DFT results

Within GGA-PBEsol, Fe₅Pd₄Pt in P4/mmm, tetragonal is found to have a magnetic moment per atom of 1.63 Bohr magnetons per atom. Within r²SCAN, CrFeZn2 in P4/mmm (remark: not the ground state) is found to have a magnetic moment per atom of 1.44 Bohr magnetons per atom.